Q: What does r2SCAN meta-GGA give for P at an interstitial site (P(i)) in ilmenite-type MgSiO3?
A: The relaxation volume of one P interstitial is 34.5 Å^3 and the change in total cell magnetisation on addition of one phosphorus atom is 1 μ_B.

Task: estimate the r2SCAN meta-GGA result for P at an interstitial site (P(i)) in Sr2RhO3 (#71).
Answer: relaxation volume of one P interstitial 24.2 Å^3 and change in total cell magnetisation on addition of one phosphorus atom 3.58 μ_B

Task: estimate the r2SCAN meta-GGA result for P at an interstitial site (P(i)) in Ta3Al2N (#213) (remark: with one N atom pushed out of its site).
Answer: relaxation volume of one P interstitial 24.8 Å^3

Task: estimate the r2SCAN meta-GGA result for interstitial P in Nb3B2 (P4/mbm).
Answer: relaxation volume of one P interstitial 15.5 Å^3 and change in total cell magnetisation on addition of one phosphorus atom 0.00 μ_B

Q: What does r2SCAN meta-GGA give for P at an interstitial site (P(i)) in TiPt6Ga (#123)?
A: The relaxation volume of one P interstitial is 23.2 Å^3 and the change in total cell magnetisation on addition of one phosphorus atom is 0.00 μ_B.

Q: What does r2SCAN meta-GGA give for interstitial P in Ni8GeSi7 (P-1)?
A: The relaxation volume of one P interstitial is 19.5 Å^3 and the change in total cell magnetisation on addition of one phosphorus atom is 0.00 μ_B.